Computed values

## α-cristobalite SiO2(101) with 4.9 Q³ silanols/nm², surface O atom (bonded to H and Si, and to Zr of the adsorbate; level with the adsorbate-free surface's top heavy atom) beside the adsorbed product of the step O-ZrCl3* + H2O → O-ZrCl2(OH)* + HCl (earlier: ZrCl4 binds at O-H and loses Cl as HCl), areal coverage of 0.61 per square nanometer
HSE06 ΔSCF on r2SCAN+rVV10 geometries results
remark: its lab check passed, but had no case like this; the product may have lower forms
O 1s BE (vs. E_vac of the adsorbate-free surface, one-point calibration to experiment): 539.19 eV
E_B(O 1s) − E_B(substrate O 1s): 1.23 eV